At the PET-OMat-S (machine-learned potential) level, VFe₄AlSi₂(11-20) surface in R-3m, No. 166 (9.8 Å slab) shows a surface energy of 2.3 J/m².
At the WC level, the (11-20) surface of LaScP2 in R-3m (11.9 Å film) (remark: doubtful: it includes the strain energy of another functional's geometry) shows a surface energy of 1.4 J/m².
At the PBEsol+D3(BJ) level, the (100) surface of Ga3NP2 in I-4m2 (3.6 Å film) shows a surface energy of 0.9 J/m².
According to HSE06, Hg₂ZnTe₃(010) surface in Cc, No. 9 (6.8 Å slab) has a surface energy of 0.2 J/m².
According to vdW-DF3-opt1, Ca₂LaCu(110) surface in P4mm, No. 99 (10.2 Å slab) (remark: doubtful: it includes the strain energy of another functional's geometry) has a surface energy of 0.7 J/m².
At the HSE06 level, Ta₄CN(010) surface in C2/m, No. 12 (7.7 Å slab) (remark: doubtful: it includes the strain energy of another functional's geometry) shows a surface energy of 3.5 J/m².
According to r2SCAN+SOC, TiSiNbGe₃(100) surface in C2, No. 5 (4.3 Å slab) (remark: doubtful: it includes the strain energy of another functional's geometry) has a surface energy of 1.2 J/m².
According to PBEsol, TlNi₃O₆(010) surface in C2/m, No. 12 (4.2 Å slab) has a surface energy of 1.1 J/m².
According to PET-OMAD-S (machine-learned potential), CuPtSb(110) surface in F-43m, No. 216 (12.9 Å slab) has a surface energy of 1.0 J/m².
At the N12 level, the (010) surface of CdGePAs in Cc (12.4 Å film) (remark: doubtful: it includes the strain energy of another functional's geometry) shows a surface energy of 0.5 J/m².
According to PET-MAD-S 1.6 (machine-learned potential), Cu₃Ge(100) surface in I4/mmm, No. 139 (7.3 Å slab) has a surface energy of 1.3 J/m².
According to r2SCAN+SOC, Ti₂MoCu(110) surface in P4/mmm, No. 123 (8.9 Å slab) (remark: doubtful: it includes the strain energy of another functional's geometry) has a surface energy of 2.2 J/m².
According to optB88-vdW, MgCd₂Hg₂Te₅(010) surface in Imm2, No. 44 (9.2 Å slab) (remark: doubtful: it includes the strain energy of another functional's geometry) has a surface energy of 0.3 J/m².
According to HSE06, the (110) surface of RhSn2 in Fm-3m (11.2 Å film) (remark: doubtful: it includes the strain energy of another functional's geometry) has a surface energy of 1.0 J/m².
According to TM, ZrTa₂NbN₄(110) surface in P4mm, No. 99 (11.0 Å slab) (remark: doubtful: it includes the strain energy of another functional's geometry) has a surface energy of 1.5 J/m².
At the SevenNet-0 (machine-learned potential) level, orthorhombic perovskite ScAlO₃(100) surface (5.2 Å slab) shows a surface energy of 1.4 J/m².
According to PBEsol+D3(BJ), the (100) surface of InAlTe3 in P21/c (12.4 Å film) (remark: doubtful: it includes the strain energy of another functional's geometry) has a surface energy of 0.4 J/m².
At the r2SCAN level, Ca₂V₂O₇(110) surface in C2/m, No. 12 (5.6 Å slab) shows a surface energy of 0.7 J/m².
According to r2SCAN, RuIr(110) surface in I4₁/amd, No. 141 (5.4 Å slab) has a surface energy of 3.2 J/m².
According to vdW-DF, the (110) surface of Sc3HfCu2 in P4/mmm (6.8 Å film) (remark: doubtful: it includes the strain energy of another functional's geometry) has a surface energy of 1.5 J/m².
According to HISS, ScFeSi(100) surface in I4/mmm, No. 139 (7.7 Å slab) (remark: doubtful: it includes the strain energy of another functional's geometry) has a surface energy of 1.2 J/m².
According to HISS, BaZnBiSb(100) surface in I4/mmm, No. 139 (9.1 Å slab) (remark: doubtful: it includes the strain energy of another functional's geometry) has a surface energy of 0.5 J/m².
According to LDA, Ir₄Al(110) surface in I4/m, No. 87 (8.5 Å slab) (remark: doubtful: it includes the strain energy of another functional's geometry) has a surface energy of 3.5 J/m².
At the TM level, SrPt₂GaAl(100) surface in I-4m2, No. 119 (10.5 Å slab) (remark: doubtful: it includes the strain energy of another functional's geometry) shows a surface energy of 1.3 J/m².
At the HISS+SOC level, La₂AuGe(110) surface in Fm-3m, No. 225 (5.3 Å slab) (remark: doubtful: it includes the strain energy of another functional's geometry) shows a surface energy of 0.8 J/m².
According to HSE06, Ti₂NbRu₆Al₃(10-10) surface in P-3m1, No. 164 (3.7 Å slab) (remark: doubtful: it includes the strain energy of another functional's geometry) has a surface energy of 3.0 J/m².
At the MACE-MPA-0 (machine-learned potential) level, Na₂TaVSe₄(11-20) surface in P-6m2, No. 187 (5.2 Å slab) shows a surface energy of 0.5 J/m².
According to PET-OMat-S (machine-learned potential), FePd₅(010) surface in Cmmm, No. 65 (17.2 Å slab) has a surface energy of 1.5 J/m².
At the r2SCAN level, Sr₂ZnNAs(100) surface in P2₁/m, No. 11 (19.5 Å slab) shows a surface energy of 0.6 J/m².
According to r2SCAN, the (110) surface of Pb3ZnSTe3 in Amm2 (10.3 Å film) has a surface energy of 0.4 J/m².
According to HSE06, FeCo₅(110) surface in P4/mmm, No. 123 (10.4 Å slab) (remark: doubtful: it includes the strain energy of another functional's geometry) has a surface energy of 1.7 J/m².
According to PBEsol, the (110) surface of MgHf2Ir3 in P4/mmm (4.4 Å film) has a surface energy of 1.9 J/m².